DFT results

- MoTiHf2Si4 (Pmmm), at 12 GPa: SCAN electronic DOS in a window of about ±0.2 eV centered on the Fermi energy 0.516 states/eV per atom
- CrTiCN (R3m): SCAN electronic DOS in a window of about ±0.2 eV centered on the Fermi energy 0.346 states/eV per atom, average v_F 4.004 10⁵ m/s, near-E_F spin polarization 46.98 %, maximum local spin moment 2.422 μ_B
- Ni4Sn3Si (Pm): GGA-PBEsol electronic DOS in a window of about ±0.2 eV centered on the Fermi energy 0.291 states/eV per atom
- Co4Fe (C2/m): GGA-PBEsol electronic DOS in a window of about ±0.2 eV centered on the Fermi energy 1.004 states/eV per atom, near-E_F spin polarization -65.37 %, maximum local spin moment 2.481 μ_B
- Ir3PtGeSi3 (Pm), +1.6% uniaxial strain along [010]: GGA-PBE electronic DOS in a window of about ±0.2 eV centered on the Fermi energy 0.296 states/eV per atom
- WC-type VC, +2% biaxial strain in the (0001) plane: WC electronic DOS in a window of about ±0.2 eV centered on the Fermi energy 0.704 states/eV per atom, average v_F 2.707 10⁵ m/s, near-E_F spin polarization -5.16 %, maximum local spin moment 0.641 μ_B, total energy per atom referenced to zero strain 11.64 meV per atom, mean in-plane stress (negative in compression) 10.05 GPa
- Tl3Lu (Pm-3m), on the lattice of LaTl3: WC (remark: doubtful) electronic DOS in a window of about ±0.2 eV centered on the Fermi energy 0.534 states/eV per atom
- Cd3SeTe2 (C222): DFT-LDA electronic DOS in a window of about ±0.2 eV centered on the Fermi energy 0.007 states/eV per atom
- VPtS4 (P2/m), at 2 GPa: PBE+D3(BJ) electronic DOS in a window of about ±0.2 eV centered on the Fermi energy 0.428 states/eV per atom, near-E_F spin polarization 72.72 %, maximum local spin moment 1.139 μ_B
- ScP2S4I (P4/mmm), at 4.5 GPa: SCAN electronic DOS in a window of about ±0.2 eV centered on the Fermi energy 0.240 states/eV per atom
- MoHfTaC3 (P3m1): GGA-PBEsol electronic DOS in a window of about ±0.2 eV centered on the Fermi energy 0.394 states/eV per atom
- MoNbS3Se, 2D sheet, -1% biaxial strain in its plane: GFN1-xTB (tight binding) electronic DOS in a window of about ±0.2 eV centered on the Fermi energy 0.788 states/eV per atom, total energy per atom referenced to zero strain 1.126 meV per atom, average in-plane stress σ_2D (+ tensile, − compressive) -0.861 N/m
- RuBr3 (P6_3/mcm), -2.4% biaxial strain in the (0001) plane: PBE+D3(BJ) electronic DOS in a window of about ±0.2 eV centered on the Fermi energy 0.719 states/eV per atom, total energy per atom referenced to zero strain 4.322 meV per atom, mean in-plane stress (negative in compression) -1.008 GPa
- AlZn (Pm-3m), on the lattice of ZnRh: DFT-LDA electronic DOS in a window of about ±0.2 eV centered on the Fermi energy 0.302 states/eV per atom, average v_F 16.19 10⁵ m/s, elastic stiffness constant C11 131.7 GPa, elastic stiffness constant C12 188.5 GPa, elastic stiffness constant C44 76.00 GPa
- Ta2Ni (Fm-3m): DFT-LDA electronic DOS in a window of about ±0.2 eV centered on the Fermi energy 1.186 states/eV per atom
- hexagonal Ni2In (P63/mmc), at 6 GPa: AM05 (remark: doubtful) electronic DOS in a window of about ±0.2 eV centered on the Fermi energy 0.619 states/eV per atom
- Nb2SrC2 (P2/m), -1% biaxial strain in the (001) plane: r²SCAN electronic DOS in a window of about ±0.2 eV centered on the Fermi energy 0.491 states/eV per atom, total energy per atom referenced to zero strain 2.364 meV per atom, mean in-plane stress (negative in compression) -2.014 GPa
- Mo3VN4 (P2/m), on the lattice of NbMo3N4: rSCAN electronic DOS in a window of about ±0.2 eV centered on the Fermi energy 0.558 states/eV per atom
- ordered TiS1.5Te0.5 (P3m1), -1% biaxial strain in the (0001) plane: PBE+D3(BJ) electronic DOS in a window of about ±0.2 eV centered on the Fermi energy 0.671 states/eV per atom, total energy per atom referenced to zero strain 2.327 meV per atom, mean in-plane stress (negative in compression) -1.542 GPa
- Bi2In2LuAs (P-6m2), at 1.5 GPa: SCAN electronic DOS in a window of about ±0.2 eV centered on the Fermi energy 0.075 states/eV per atom
- ordered W0.25Mo0.75N (P2/m): r²SCAN electronic DOS in a window of about ±0.2 eV centered on the Fermi energy 0.439 states/eV per atom
- PbCdCu2S4 (P4mm): rev-vdW-DF2 electronic DOS in a window of about ±0.2 eV centered on the Fermi energy 0.449 states/eV per atom
- AgIn2Sn (Cmmm): DFT-LDA electronic DOS in a window of about ±0.2 eV centered on the Fermi energy 0.469 states/eV per atom
- Cu3AgCo (I4mm), +1.6% biaxial strain in the (001) plane, other dimensions held: GGA-PBEsol electronic DOS in a window of about ±0.2 eV centered on the Fermi energy 0.712 states/eV per atom, near-E_F spin polarization -61.19 %, maximum local spin moment 1.593 μ_B, total energy per atom referenced to zero strain 6.232 meV per atom, mean in-plane stress (negative in compression) 5.148 GPa